amorphous InGaZnO₄, In atom (bonded to 5 O; 3.49 Å from the defect) at interstitial H (charge +1; as a hydroxyl; nearest metals Ga at 2.3 Å, In at 2.7 Å, In at 2.8 Å, Ga at 2.8 Å and In at 3.0 Å) by LAK on r2SCAN geometries (remark: such values missed their lab check, which had only other elements; a learned potential made the glass) -> ¹¹⁵In quadrupole coupling C_Q (eQV_zz/h) -261 MHz